Simulation summary

Q: What does r²SCAN give for Pd4CaAs2 [No. 65]?
A: The interband imaginary permittivity ε″ at 3 eV is 11 and the interband imaginary permittivity ε″ at 5 eV is 4.8.

Q: What does HSE06 give for VAsO2 [No. 12]?
A: The calculated band gap is 0.0 eV.